DFT results

| Crystal | Space group | System | Method | Remark | Result |
|---|---|---|---|---|---|
| As2 Ca2 Cl2 O1 Ti2 | #139 | under biaxial strain of -0.75% in the (001) plane | DFT-HSE06 | - | net magnetization 0.20 μB/atom |
| BaV2HfO6 | P4/mmm | - | DFT-PBEsol | - | net magnetization 0.37 μB/atom |
| Hf2 N1 Pd1 | #63 | - | DFT-PBEsol | - | density of states within about 0.2 eV of the Fermi energy 0.640 states/eV per atom |
| Hg3 Te5 Zn2 | #160 | - | PET-MAD-S 1.6 (machine-learned potential) | without LO-TO splitting | highest-frequency Γ mode without LO–TO splitting 186 cm^-1 |
| C1 Mn2 | #194 | - | TM | - | density of states within about 0.2 eV of the Fermi energy 0.497 states/eV per atom |
| Cl1 Ga1 S1 | #38 | under biaxial strain of -0.75% in the (001) plane | rev-vdW-DF2 | - | cell volume per atom 25.7 A^3/atom |
| C6Al2Cl10N2Se4 | P-1 | - | rVV10 | without LO-TO splitting | highest-frequency Γ mode without LO–TO splitting 1478 cm^-1 |
| Br1 Ca4 Cl1 H6 | #12 | uniaxial [010] strain of +1.5% | AM05 | - | computed energy band gap 1.40 eV |
| S1 Se3 Sn1 Ti1 | #8 | - | DFT-HSE06 | - | computed energy band gap 0.00 eV |
| Au2 Bi1 Cu1 | #123 | - | DFT-PBEsol | without LO-TO splitting | highest-frequency Γ mode without LO–TO splitting 160 cm^-1 |
| GaAlAsSb | P3m1 | on the lattice of GaAlPSb | PET-OMAD-S (machine-learned potential) | - | bulk elastic modulus 72 GPa |
| F1 I1 Pb1 | - | 2D sheet | N12-SX | - | VBM depth below vacuum 7.03 eV |